1. monoclinic Y₂TaAsO₈ (Cm), -2% (100) biaxial strain: HSE06 calculated direct band gap 4.911 eV